DFT results

Na₄Ac₃SbS₈ (R-3m)
functional: r²SCAN+rVV10
average Bader volume of Na: 9.8 Å^3
average Bader volume of Ac: 24.4 Å^3
average Bader volume of Sb: 21.4 Å^3
average Bader volume of S: 34.9 Å^3

Sn₅AsTe₄ (I4)
functional: r²SCAN+rVV10
average Bader volume of Sn: 25.1 Å^3
average Bader volume of As: 28.9 Å^3
average Bader volume of Te: 36.3 Å^3

AlSnS2 (R-3m)
functional: r2SCAN meta-GGA
average Bader volume of Al: 4.4 Å^3
average Bader volume of Sn: 28.6 Å^3
average Bader volume of S: 25.8 Å^3

Nb2Mn3Ru (C2/m)
functional: r2SCAN meta-GGA
average Bader volume of Nb: 15.7 Å^3
average Bader volume of Mn: 12.9 Å^3
average Bader volume of Ru: 18.9 Å^3

Y₄GaCBi (Cmcm)
functional: r2SCAN meta-GGA
average Bader volume of Y: 17.6 Å^3
average Bader volume of Ga: 43.6 Å^3
average Bader volume of C: 18.3 Å^3
average Bader volume of Bi: 46.9 Å^3

La2Mn3Ge5 (Ibam)
functional: r2SCAN meta-GGA
average Bader volume of La: 22.1 Å^3
average Bader volume of Mn: 14.1 Å^3
average Bader volume of Ge: 21.9 Å^3

TiPdZn₆ (Amm2)
functional: r2SCAN meta-GGA
average Bader volume of Ti: 11.2 Å^3
average Bader volume of Pd: 18.0 Å^3
average Bader volume of Zn: 14.2 Å^3

Ca₂PtGe₃ (Fmmm)
functional: r2SCAN meta-GGA
average Bader volume of Ca: 14.2 Å^3
average Bader volume of Pt: 29.8 Å^3
average Bader volume of Ge: 24.7 Å^3

V₃Mo (Fm-3m)
functional: r2SCAN meta-GGA
average Bader volume of V: 12.0 Å^3
average Bader volume of Mo: 19.6 Å^3

Mg₃Ni₄P₄ (Immm)
functional: r2SCAN meta-GGA
average Bader volume of Mg: 5.3 Å^3
average Bader volume of Ni: 12.4 Å^3
average Bader volume of P: 19.8 Å^3

Li₄Fe₂Cr₃Ti₃O₁₆ (P1)
functional: r²SCAN+U
average Bader volume of Li: 2.9 Å^3
average Bader volume of Fe: 8.1 Å^3
average Bader volume of Cr: 7.4 Å^3
average Bader volume of Ti: 6.7 Å^3
average Bader volume of O: 13.1 Å^3

Sr2LaZn2As4 (C2/m)
functional: r²SCAN+rVV10
average Bader volume of Sr: 19.6 Å^3
average Bader volume of La: 22.0 Å^3
average Bader volume of Zn: 15.5 Å^3
average Bader volume of As: 32.3 Å^3

Fe₂PdPt₆ (C2/m)
functional: r2SCAN meta-GGA
average Bader volume of Fe: 9.8 Å^3
average Bader volume of Pd: 14.3 Å^3
average Bader volume of Pt: 16.4 Å^3

Rb3OsCl8 (P63mc)
functional: r²SCAN+rVV10
average Bader volume of Rb: 28.0 Å^3
average Bader volume of Os: 13.0 Å^3
average Bader volume of Cl: 30.9 Å^3

BaPd₂InSi (P4/nmm)
functional: r2SCAN meta-GGA
average Bader volume of Ba: 24.5 Å^3
average Bader volume of Pd: 22.7 Å^3
average Bader volume of In: 22.9 Å^3
average Bader volume of Si: 16.9 Å^3

Fe₂₅Si₉ (P-3)
functional: r2SCAN meta-GGA
average Bader volume of Fe: 11.1 Å^3
average Bader volume of Si: 12.8 Å^3

AgMn(SeO₄)₂ (P-1)
functional: r2SCAN meta-GGA
average Bader volume of Ag: 20.3 Å^3
average Bader volume of Mn: 7.8 Å^3
average Bader volume of Se: 8.0 Å^3
average Bader volume of O: 13.7 Å^3

HfTiRuRh (P4mm)
functional: r2SCAN meta-GGA
average Bader volume of Hf: 12.8 Å^3
average Bader volume of Ti: 9.6 Å^3
average Bader volume of Ru: 20.5 Å^3
average Bader volume of Rh: 20.3 Å^3

ytterbium(II) fluoride (YbF₂) (P4₂/mnm)
functional: r2SCAN meta-GGA
average Bader volume of Yb: 15.8 Å^3
average Bader volume of F: 17.4 Å^3

Y₃Ga₁₁ (Immm)
functional: r2SCAN meta-GGA
average Bader volume of Y: 16.6 Å^3
average Bader volume of Ga: 19.5 Å^3

RbGeF₅ (P4/mmm)
functional: r2SCAN meta-GGA
average Bader volume of Rb: 25.7 Å^3
average Bader volume of Ge: 5.5 Å^3
average Bader volume of F: 15.6 Å^3

Y₃ScCu₄ (P4/mmm)
functional: r2SCAN meta-GGA
average Bader volume of Y: 16.7 Å^3
average Bader volume of Sc: 11.9 Å^3
average Bader volume of Cu: 24.1 Å^3

scheelite-type zirconium germanate
functional: r2SCAN meta-GGA
average Bader volume of Zr: 9.7 Å^3
average Bader volume of Ge: 6.8 Å^3
average Bader volume of O: 11.6 Å^3

BaNi2S3 (Cmcm)
functional: r2SCAN meta-GGA
average Bader volume of Ba: 26.5 Å^3
average Bader volume of Ni: 11.5 Å^3
average Bader volume of S: 25.2 Å^3